First-principles data

We ran GGA-PBEsol on a neutral Ge vacancy in Ca3Au4Ge2 [C2/m] (36-atom cell) and found that its density of states within about 0.4 eV of the Fermi level is 0.442 states/eV per atom.
When a neutral vacant S site (site 1 of 7) in NbW3S7Te [P3m1] (36-atom cell) is calculated with r2SCAN+D3(BJ), the density of states within about 0.4 eV of the Fermi level is 0.231 states/eV per atom.
When Y3ZnAg2 [P-3m1] is calculated with r²SCAN, the density of states within about 0.4 eV of the Fermi level is 0.697 states/eV per atom and the energy of mixing from YAg and YZn in the Pm-3m structure is -0.027 meV/atom.
We ran MS-B86bl on Co3Cu3Te8 [R-3m] and found that its density of states within about 0.4 eV of the Fermi level is 0.434 states/eV per atom.
When Sb replacing Te (site 1 of 3) in TiPt2Se3Te3 [P3m1] (1 in 12) is calculated with BEEF-vdW, the density of states within about 0.4 eV of the Fermi level is 0.470 states/eV per atom, the spin polarisation near the Fermi level is 28.99 %, the net spin moment of the cell is 1.415 μB and the largest spin moment on one atom is 0.369 μB.
When ZrNb4CrC6 [P2/m] is calculated with MVS (remark: not the ground state), the density of states within about 0.4 eV of the Fermi level is 0.334 states/eV per atom, the spin polarisation near the Fermi level is 15.85 % and the largest spin moment on one atom is 2.496 μB.
When Zr2VAuN [P4/mmm] is calculated with r²SCAN, the density of states within about 0.4 eV of the Fermi level is 0.697 states/eV per atom.
We ran LDA on Cu replacing Ni in Sc3Ni2Ga [P4/mmm] (1 in 8) and found that its density of states within about 0.4 eV of the Fermi level is 0.685 states/eV per atom.
We ran rMS-RPBEl on CrFe2Pd8 [C2/m] (remark: not the ground state) and found that its density of states within about 0.4 eV of the Fermi level is 0.904 states/eV per atom, its spin polarisation near the Fermi level is -5.75 % and its largest spin moment on one atom is 3.398 μB.
When ZnPt20Ag15 [Cm] is calculated with LDA, the density of states within about 0.4 eV of the Fermi level is 0.805 states/eV per atom.
When Se substituting for S (site 3 of 3) in La3TiAlS7 [P63] (1 in 14) is calculated with GGA-PBEsol, the density of states within about 0.4 eV of the Fermi level is 0.303 states/eV per atom, the spin polarisation near the Fermi level is 47.91 %, the net spin moment of the cell is 3.168 μB and the largest spin moment on one atom is 0.889 μB.
We ran HSE on RhPt4Cu7 [P-3m1] and found that its density of states within about 0.4 eV of the Fermi level is 0.370 states/eV per atom.
When Se replacing Si in 1T-SiTe2 (25% Se) is calculated with rVV10, the density of states within about 0.4 eV of the Fermi level is 0.515 states/eV per atom.
When cubic BaMoO3 is calculated with MVS, the density of states within about 0.4 eV of the Fermi level is 0.406 states/eV per atom.
When ZrMn6AlSn5 [P-6m2] is calculated with HSE, the density of states within about 0.4 eV of the Fermi level is 0.339 states/eV per atom, the spin polarisation near the Fermi level is -5.60 % and the largest spin moment on one atom is 4.128 μB.
We ran optPBE-vdW on a neutral Pd vacancy (site 2 of 4) in HfPd9Bi2 [P4/mmm] (24-atom cell) and found that its density of states within about 0.4 eV of the Fermi level is 0.476 states/eV per atom.
When neutral Zr on the Ag site in ZrAgZn2 [P4/mmm] (32-atom cell) is calculated with r2SCAN+D3(BJ)-ATM, the density of states within about 0.4 eV of the Fermi level is 0.539 states/eV per atom.
We ran LDA on Cu replacing Ag in YAgAl4Ge2 [R-3m] (1 in 4) and found that its density of states within about 0.4 eV of the Fermi level is 0.237 states/eV per atom.
We ran SCAN on Mg2TaAlB8 [P6/mmm] and found that its density of states within about 0.4 eV of the Fermi level is 0.146 states/eV per atom.
We ran MS1 on Ca replacing Ga in B2 CoGa [Pm-3m] (12.5% Ca) and found that its density of states within about 0.4 eV of the Fermi level is 0.431 states/eV per atom.
We ran TM on Gd substituting for Sc in rock-salt ScS [Fm-3m] (1 in 16) and found that its density of states within about 0.4 eV of the Fermi level is 0.529 states/eV per atom, its spin polarisation near the Fermi level is -3.99 %, its net spin moment of the cell is 6.61 μB and its largest spin moment on one atom is 6.695 μB.
When a neutral vacant Pd site (site 2 of 4) in FePd9Ag2 [P4/mmm] (24-atom cell) is calculated with optPBE-vdW, the density of states within about 0.4 eV of the Fermi level is 0.970 states/eV per atom, the spin polarisation near the Fermi level is -22.28 %, the net spin moment of the cell is 9.425 μB and the largest spin moment on one atom is 3.249 μB.
When Sr replacing Ba (site 2 of 2) in Ba3Sc2BiO9 [P-3m1] (1 in 6) is calculated with rev-vdW-DF2, the density of states within about 0.4 eV of the Fermi level is 0.565 states/eV per atom.
When YbPt3 [Pm-3m] is calculated with r²SCAN, the density of states within about 0.4 eV of the Fermi level is 0.735 states/eV per atom.
When HfTiNi2Si2 [Amm2] is calculated with optPBE-vdW, the density of states within about 0.4 eV of the Fermi level is 0.732 states/eV per atom.
When Zr3C2Si [P6_3/mmc] is calculated with GGA-PBEsol, the density of states within about 0.4 eV of the Fermi level is 0.285 states/eV per atom.
When Cu substituting for Ni (next to 4 Fe, 4 Ni and 4 Pt) in MnFe2Pt2Ni5 [P4/mmm] (20% Cu) is calculated with LDA, the density of states within about 0.4 eV of the Fermi level is 1.553 states/eV per atom, the spin polarisation near the Fermi level is -2.69 %, the net spin moment of the cell is 4.431 μB and the largest spin moment on one atom is 2.648 μB.
When Au replacing Rh in Rh4GaAl3 [P4/mmm] (1 in 16) is calculated with LDA, the density of states within about 0.4 eV of the Fermi level is 0.458 states/eV per atom.
We ran MN15-L on Zr3Co2PdAl3 [P31m] and found that its density of states within about 0.4 eV of the Fermi level is 0.550 states/eV per atom.
We ran GAM on Pb substituting for In in Ir5In2Sn5 [I4mm] (1 in 6) (remark: doubtful: the average over energy may be far from the value at the Fermi level itself, and can even change the other way) and found that its density of states within about 0.4 eV of the Fermi level is 0.411 states/eV per atom.
We ran r²SCAN on Ni3Cu [I4/mmm] and found that its density of states within about 0.4 eV of the Fermi level is 1.053 states/eV per atom, its spin polarisation near the Fermi level is -68.23 % and its largest spin moment on one atom is 0.624 μB.
When a neutral Al-on-Mg antisite (10-fold site) in BaMg8Al4 [I4/mmm] (52-atom cell) is calculated with r²SCAN, the density of states within about 0.4 eV of the Fermi level is 0.367 states/eV per atom.